{"compound": "[Ge(H2PO4)2(OH)2(H2O)] dissolved in water", "system": "trigonal bipyramidal, singlet, ligand bound by 2 phosphoryl O, protonated at phosphoryl O ×4; ligand, in any protonation state: phosphate", "method": "ωB97M-V/SMD//B3LYP-D4 with no outer waters", "HOMO energy [eV]": -11.050, "E_LUMO (possibly a diffuse state) [eV]": 0.420, "ΔE_solv (continuum model) [kJ mol⁻¹]": -161.5, "dipole moment μ [D]": 13.52}
{"compound": "aqueous C2H4N3⁺", "system": "singlet, protonated at ring N ×2; ligand, in any protonation state: 1,2,3-triazole", "method": "ωB97M-V/SMD//B3LYP-D4 with no outer waters", "HOMO energy [eV]": -11.040, "E_LUMO (possibly a diffuse state) [eV]": 0.611, "ΔE_solv (continuum model) [kJ mol⁻¹]": -280.1, "dipole moment (origin at the center of mass) [D]": 1.94}
{"compound": "aqueous [RuF(OH)2(H2O)3]⁺", "system": "octahedral, triplet", "method": "ωB97M-V/SMD//B3LYP-D4 with no outer waters", "HOMO energy [eV]": -10.330, "E_LUMO (possibly a diffuse state) [eV]": -1.616, "ΔE_solv (continuum model) [kJ mol⁻¹]": -395.3, "dipole moment (origin at the center of mass) [D]": 12.71}
{"compound": "aqueous [In(C2H3N3)2(H2O)4]³⁺", "system": "octahedral, singlet, ligand bound by 2 ring N, protonated at ring N ×2; ligand, in any protonation state: 1,2,4-triazole", "method": "ωB97M-V/SMD//B3LYP-D4 with no outer waters", "HOMO energy [eV]": -11.041, "E_LUMO (possibly a diffuse state) [eV]": 0.119, "ΔE_solv (continuum model) [kJ mol⁻¹]": -1590.6, "dipole moment (origin at the center of mass) [D]": 3.57}
{"compound": "[Au(C2H3N3)(OH)] dissolved in water", "system": "linear, singlet, ligand bound by 1 ring N, protonated at ring N; ligand, in any protonation state: 1,2,4-triazole", "method": "ωB97M-V/SMD//B3LYP-D4 with no outer waters", "HOMO energy [eV]": -9.507, "E_LUMO (possibly a diffuse state) [eV]": 1.092, "ΔE_solv (continuum model) [kJ mol⁻¹]": -118.9, "dipole moment μ [D]": 16.19}
{"compound": "[Ti(C6H7O7)(OH)(H2O)3]2+ (solvent: water)", "system": "distorted octahedral, singlet, ligand bound by 1 alcohol O and 1 carboxyl O, protonated at carboxyl O ×3; ligand, in any protonation state: citrate", "method": "ωB97M-V/SMD//B3LYP-D4 with no outer waters", "HOMO energy [eV]": -10.952, "E_LUMO (possibly a diffuse state) [eV]": -0.661, "ΔE_solv (continuum model) [kJ mol⁻¹]": -895.0, "dipole moment (origin at the center of mass) [D]": 20.80}
{"compound": "[Ta(SO3)(OH)3(H2O)] dissolved in water", "system": "distorted octahedral, singlet, ligand bound by 2 O; ligand, in any protonation state: sulfite", "method": "ωB97M-V/SMD//B3LYP-D4 with no outer waters", "HOMO energy [eV]": -9.893, "E_LUMO (possibly a diffuse state) [eV]": 0.697, "ΔE_solv (continuum model) [kJ mol⁻¹]": -173.3, "dipole moment μ [D]": 12.91}
{"compound": "aqueous [MoF6(OH)]⁻ ion", "system": "capped octahedral, singlet", "method": "ωB97M-V/SMD//B3LYP-D4 with no outer waters", "HOMO energy [eV]": -12.186, "E_LUMO (possibly a diffuse state) [eV]": -1.833, "ΔE_solv (continuum model) [kJ mol⁻¹]": -224.8, "dipole moment (origin at the center of mass) [D]": 3.57}